r2SCAN predicts that orthorhombic PtSnTe (100) in Pca2$_1$ (outermost layer SnTe, subsurface 2 Pt) has an electron work function of 4.68 eV.

DD-RSH-CAM gives a Ta-on-Al antisite in titanite-type CaAlTaO$_5$ (remark: further charges may be stable) a (2+/0) defect level above the top of the valence band of 5.62 eV and a (2+/0) defect level below the bottom of the conduction band of 1.65 eV.

r2SCAN predicts that tetragonal Zr$_2$NbPd (100) in P4/mmm (outermost layer NbPd, subsurface 2 Zr and, on the other side, outermost layer 2 Zr, subsurface NbPd) has a surface energy averaged over both terminations of 2.13 J m⁻² and a mean tensile surface stress averaged over in-plane directions of 1.1 N/m.

In experiments on Tl (phase not stated), the mean surface energy is 0.56 J/m² (553 K). r2SCAN predicts that hexagonal Tl (10$\bar{1}$0) in P6$_3$/mmc (outermost layer Tl, subsurface Tl) has a surface energy of 0.34 J m⁻².

r2SCAN gives a neutral Sc vacancy defect in orthorhombic Sc$_2$RhB$_6$ in Pbam (site 4g at 0.06 0.13 0, Sc-rich) an E$_f$ of 4.05 eV.

r2SCAN predicts that a random substitutional alloy of Ca$_x$Sr$_{1-x}$MoO$_4$ (x = 0.65) in I4$_1$/a has an energy of mixing of 5.4 meV/atom, an interaction parameter of mixing Ω$_{mix}$ of 0.143 eV per shared site, a density of 4.43 g/cm^3 and a relative volume of mixing ΔV$_{mix}$/V$_{Vegard}$ of 0.1 %.

r2SCAN predicts that the (001) surface of LaRhIrGe2 in P4/nmm (ending in La over Ir) has an electron work function of 1.89 eV.

r2SCAN predicts that P migration by the vacancy mechanism in SiC in F-43m (3C, on Si's site, paired with a vacancy of Si, charge 0, unpaired electrons: 1) has a migration barrier for 3D diffusion of 4.47 eV and an energy of the highest-lying transition state in which the impurity atom moves of 4.47 eV.

HSE06 gives a defect pair of F incorporated on the O sublattice and Y incorporated on the Ti sublattice in anatase TiO$_2$ in I4$_1$/amd a (1+/0) defect level above the top of the valence band of 0.84 eV and a (1+/0) defect level below the bottom of the conduction band of 2.80 eV.

r2SCAN with HSE06 band edges gives the H interstitial in orthorhombic RbNdMo$_2$O$_8$ in Pbcn a no. of unpaired electrons for defect charge +1 of 0.00, a no. of unpaired electrons for defect charge 0 of 1 and a no. of unpaired electrons for defect charge -1 of 0.00.

r2SCAN gives rhombohedral MgHfO$_3$ (10$\bar{1}$4) in R$\bar{3}$ (outermost layer a half-occupied layer of O, subsurface 2 O and MgHf) a surface energy of 1.20 J m⁻².

r2SCAN+U gives monoclinic K$_3$Co$_2$F$_7$ (010) in C2 (outermost layer K$_3$Co$_2$F$_7$, subsurface K$_3$Co$_2$F$_7$) a site-projected magnetic moment of the outermost Co atoms of 2.58 μ_B.

r2SCAN with HSE06 band edges predicts that Br incorporated on the Se sublattice in monoclinic LaCuSe$_2$ in P2$_1$/c (site 4e at 0.41 0.11 0.72) (remark: further charges may be stable) has a (1+/0) defect level above the top of the valence band of 1.71 eV and a (1+/0) defect level below the bottom of the conduction band of 0.02 eV.

r2SCAN with HSE06 band edges gives Si incorporated on the Sb sublattice in double perovskite Sr$_2$ScSbO$_6$ in P2$_1$/c (remark: further charges may be stable) a no. of unpaired electrons for defect charge 0 of 1 and a no. of unpaired electrons for defect charge -1 of 0.00.

r2SCAN gives the (010) surface of TlFe2Se2 in Cmcm (ending in Tl over Se) a surface energy of 0.18 J m⁻².

r2SCAN gives tetragonal Zn$_4$O$_3$S (110) in I$\bar{4}$2m (outermost layer Zn, subsurface 2 O, from the bulk band edges) an ionization potential (IP) of 5.70 eV.